Calculated properties

With DFT-r2SCAN, we obtain for YLaCF (P$\bar{3}$m1, No. 164) a r2SCAN resistivity of a square wire of width 8 nm at 300 K of 189.0 μΩ cm. With DFT-r2SCAN, we obtain for RhCuBa$_{2}$N$_{2}$ (Pmmm, No. 47) a r2SCAN resistivity of a square wire of width 8 nm at 300 K of 7.2 μΩ cm. With DFT-r2SCAN, we obtain for NiSrN (P4$_{2}$/mmc, No. 131) a r2SCAN resistivity of a square wire of width 8 nm at 300 K of 6.2 μΩ cm. Calculations on In$_{4}$Rb (I4/mmm, No. 139) with DFT-r2SCAN yield a r2SCAN resistivity of a square wire of width 8 nm at 300 K of 38.2 μΩ cm.